{"formula": "amorphous gallium zinc oxide with an atomic Ga:Zn ratio of 5:1", "case": "Ga atom (bonded to 4 O; 3.95 Å from the defect) at interstitial H (charge -1; as a hydroxyl; nearest metals Ga at 2.2 Å, Zn at 2.5 Å, Ga at 2.5 Å, Ga at 2.7 Å and Ga at 3.1 Å)", "xc": "DFT-r2SCAN", "remark": "not checked against measurements; a learned potential made the glass; metals trap two of the electrons; includes a lasting rearrangement of the glass; without the cell's charged background, about 0.2 eV higher per unit of positive charge; with the core hole its sign may differ", "initial-state Ga 1s core-level binding energy shift relative to the Ga average in the defect-free film [eV]": 0.20, "change in the atom's initial-state Ga 1s binding energy on introducing the defect [eV]": -0.17}
{"formula": "amorphous In-Ga-Zn oxide (In:Ga:Zn = 1:4:1)", "case": "Ga atom (bonded to 4 O; 2.73 Å from the defect) at an O vacancy holding one H (charge -1; as H on metal; the missing O was bonded to 3 Ga; nearest metals Ga at 1.6 Å, Ga at 1.7 Å, Ga at 2.1 Å, Ga at 3.4 Å and Ga at 3.5 Å)", "xc": "DFT-r2SCAN", "remark": "not checked against measurements; a learned potential made the glass; metals trap two of the electrons, and in HSE06 such forms are almost never as stable as charge +1; without the cell's charged background, about 0.2 eV higher per unit of positive charge; with the core hole its sign may differ", "initial-state Ga 1s core-level binding energy shift relative to the Ga average in the defect-free film [eV]": 0.01, "change in the atom's initial-state Ga 1s binding energy on introducing the defect [eV]": -0.02}
{"formula": "amorphous indium gallium oxide with an atomic In:Ga ratio of 1:5", "case": "Ga atom (bonded to 5 O; to 4 O without the defect; 2.75 Å from the defect) at interstitial H (charge -1; as a hydroxyl; nearest metals Ga at 2.6 Å, Ga at 2.7 Å, Ga at 2.8 Å, Ga at 2.9 Å and Ga at 3.0 Å)", "xc": "DFT-r2SCAN", "remark": "not checked against measurements; a learned potential made the glass; metals trap two of the electrons, and in HSE06 such forms are almost never as stable as charge +1; includes a lasting rearrangement of the glass; without the cell's charged background, about 0.2 eV higher per unit of positive charge; with the core hole its sign may differ", "initial-state Ga 1s core-level binding energy shift relative to the Ga average in the defect-free film [eV]": -0.07, "change in the atom's initial-state Ga 1s binding energy on introducing the defect [eV]": -0.27}
{"formula": "amorphous Ga2O3 (a-Ga2O3)", "case": "Ga atom (neighbours O at 1.83, 1.92 and 1.96 Å; H at 1.51 Å; nearest metal Ga at 2.85 Å; 1.51 Å from the defect) at interstitial H (charge -1; as H on metal; nearest metals Ga at 1.5 Å, Ga at 2.4 Å, Ga at 3.1 Å, Ga at 3.2 Å and Ga at 3.3 Å)", "xc": "DFT-r2SCAN", "remark": "not checked against measurements; a learned potential made the glass; usually not the lowest form at this charge; without the cell's charged background, about 0.2 eV higher per unit of positive charge; with the core hole its sign may differ", "initial-state Ga 1s core-level binding energy shift relative to the Ga average in the defect-free film [eV]": -0.46, "change in the atom's initial-state Ga 1s binding energy on introducing the defect [eV]": -0.61}
{"formula": "amorphous InGaZnO4 (a-InGaZnO4)", "case": "Ga atom (bonded to 4 O; 3.45 Å from the defect) at an O vacancy holding one H (charge -1; as H on metal; the missing O was bonded to 2 Ga and 1 Zn; nearest metals Ga at 1.5 Å, Ga at 1.5 Å, Zn at 2.0 Å, Zn at 3.8 Å and In at 3.8 Å)", "xc": "DFT-r2SCAN", "remark": "not checked against measurements; a learned potential made the glass; metals trap two of the electrons, and in HSE06 such forms are almost never as stable as charge +1; without the cell's charged background, about 0.2 eV higher per unit of positive charge; with the core hole its sign may differ", "initial-state Ga 1s core-level binding energy shift relative to the Ga average in the defect-free film [eV]": 0.14, "change in the atom's initial-state Ga 1s binding energy on introducing the defect [eV]": -0.05}
{"formula": "amorphous Ga-Zn oxide (Ga:Zn = 2:1)", "case": "Ga atom (with a share of the trapped electrons; neighbours O at 1.87, 1.90 and 1.93 Å; nearest metal Ga at 2.46 Å; 3.48 Å from the defect) at an O vacancy holding one H (charge -1; as H on metal; the missing O was bonded to 2 Ga and 1 Zn; nearest metals Ga at 1.6 Å, Zn at 1.8 Å, Ga at 3.1 Å, Zn at 3.4 Å and Ga at 3.5 Å)", "xc": "DFT-r2SCAN", "remark": "not checked against measurements; a learned potential made the glass; metals trap two of the electrons; without the cell's charged background, about 0.2 eV higher per unit of positive charge; with the core hole its sign may differ", "initial-state Ga 1s core-level binding energy shift relative to the Ga average in the defect-free film [eV]": -0.23, "change in the atom's initial-state Ga 1s binding energy on introducing the defect [eV]": -0.19}
{"formula": "non-crystalline In–Ga–Zn oxide with [In]:[Ga]:[Zn] = 1:2:1", "case": "Ga atom (bonded to 4 O; 3.50 Å from the defect) at an O vacancy holding one H (charge -1; as H on metal; the missing O was bonded to 1 In and 2 Ga; nearest metals Ga at 1.7 Å, Ga at 2.1 Å, Ga at 2.5 Å, In at 3.2 Å and In at 3.4 Å)", "xc": "DFT-r2SCAN", "remark": "not checked against measurements; a learned potential made the glass; metals trap two of the electrons, and in HSE06 such forms are almost never as stable as charge +1; includes a lasting rearrangement of the glass; without the cell's charged background, about 0.2 eV higher per unit of positive charge; with the core hole its sign may differ", "initial-state Ga 1s core-level binding energy shift relative to the Ga average in the defect-free film [eV]": 0.23, "change in the atom's initial-state Ga 1s binding energy on introducing the defect [eV]": 0.01}
{"formula": "non-crystalline In–Ga–Zn oxide with [In]:[Ga]:[Zn] = 2:3:1", "case": "Ga atom (bonded to 4 O; to 5 O without the defect; 3.30 Å from the defect) at interstitial H (charge -1; as a hydroxyl; nearest metals Ga at 2.3 Å, Zn at 2.5 Å, In at 2.6 Å, Ga at 3.1 Å and In at 3.1 Å)", "xc": "DFT-r2SCAN", "remark": "not checked against measurements; a learned potential made the glass; metals trap two of the electrons, and in HSE06 such forms are almost never as stable as charge +1; includes a lasting rearrangement of the glass; without the cell's charged background, about 0.2 eV higher per unit of positive charge; with the core hole its sign may differ", "initial-state Ga 1s core-level binding energy shift relative to the Ga average in the defect-free film [eV]": 0.17, "change in the atom's initial-state Ga 1s binding energy on introducing the defect [eV]": 0.06}
{"formula": "amorphous indium gallium oxide with an atomic In:Ga ratio of 1:2", "case": "Ga atom (bonded to 5 O; 2.11 Å from the defect) at an O vacancy (charge +2; the missing O was bonded to 2 In and 1 Ga; nearest metals Ga at 2.1 Å, In at 2.2 Å, In at 2.4 Å, Ga at 2.9 Å and Ga at 3.4 Å)", "xc": "DFT-r2SCAN", "remark": "not checked against measurements; a learned potential made the glass; without the cell's charged background, about 0.2 eV higher per unit of positive charge; with the core hole its sign may differ", "initial-state Ga 1s core-level binding energy shift relative to the Ga average in the defect-free film [eV]": -0.37, "change in the atom's initial-state Ga 1s binding energy on introducing the defect [eV]": -0.09}
{"formula": "amorphous indium gallium oxide with an atomic In:Ga ratio of 1:1", "case": "Ga atom (bonded to 4 O; 3.81 Å from the defect) at an O vacancy (charge 0; the missing O was bonded to 2 In and 1 Ga; nearest metals Ga at 1.6 Å, In at 2.0 Å, In at 2.3 Å, In at 3.6 Å and In at 3.7 Å)", "xc": "DFT-r2SCAN", "remark": "not checked against measurements; a learned potential made the glass; with the core hole its sign may differ", "initial-state Ga 1s core-level binding energy shift relative to the Ga average in the defect-free film [eV]": 0.18, "change in the atom's initial-state Ga 1s binding energy on introducing the defect [eV]": 0.00}
{"formula": "amorphous In-Ga-Zn oxide (In:Ga:Zn = 1:3:6)", "case": "Ga atom (bonded to 5 O; 3.47 Å from the defect) at an O vacancy holding two H (charge +2; as one H on metal and a hydroxyl; the missing O was bonded to 4 Zn; nearest metals Zn at 1.8 Å, Zn at 2.1 Å, Zn at 2.7 Å, Zn at 2.9 Å and Ga at 3.5 Å)", "xc": "DFT-r2SCAN", "remark": "not checked against measurements; a learned potential made the glass; without the cell's charged background, about 0.2 eV higher per unit of positive charge; with the core hole its sign may differ", "initial-state Ga 1s core-level binding energy shift relative to the Ga average in the defect-free film [eV]": -0.03, "change in the atom's initial-state Ga 1s binding energy on introducing the defect [eV]": 0.17}
{"formula": "amorphous gallium zinc oxide with an atomic Ga:Zn ratio of 1:1", "case": "Ga atom (bonded to 4 O; 3.18 Å from the defect) at an O vacancy holding one H (charge +1; as H on metal; the missing O was bonded to 1 Ga and 2 Zn; nearest metals Zn at 1.6 Å, Zn at 1.9 Å, Ga at 2.8 Å, Ga at 3.2 Å and Ga at 3.4 Å)", "xc": "DFT-r2SCAN", "remark": "not checked against measurements; a learned potential made the glass; includes a lasting rearrangement of the glass; without the cell's charged background, about 0.2 eV higher per unit of positive charge; with the core hole its sign may differ", "initial-state Ga 1s core-level binding energy shift relative to the Ga average in the defect-free film [eV]": 0.03, "change in the atom's initial-state Ga 1s binding energy on introducing the defect [eV]": -0.03}